Computed values

- CdGe15Si16S48 in P1, #1: r2SCAN+D4 bulk elastic modulus 19 GPa
- Ti63Bi in Fmm2, #42: PBEsol bulk elastic modulus 119 GPa
- Hf2TcPd in Fm-3m, #225: r2SCAN+rVV10 bulk elastic modulus 187 GPa
- GdCrB4 in Pbam: r2SCAN bulk elastic modulus 199 GPa
- La3AgSn3 in C2/m, #12: PBEsol bulk elastic modulus 65 GPa
- AsPO4 in Pnma, #62: r2SCAN+rVV10 bulk elastic modulus 44 GPa
- BiIn2Te4 in I4/m: r2SCAN+rVV10 bulk elastic modulus 20 GPa
- Ca3Cu8Sn4 in P63mc, #186: r2SCAN bulk elastic modulus 79 GPa